When La on Hf's site next to Mg on Hf's site in HfO2 (Pca21) is calculated with hybrid DFT (HSE06) (remark: shallow levels aren't counted), the lowest stable charge state is -3 e.
We ran hybrid DFT (HSE06) on interstitial Cu in α-quartz SiO2 (P3221) (remark: the host may rearrange around Cu_i(-1); shallow levels aren't counted) and found that its lowest stable charge state is -1 e.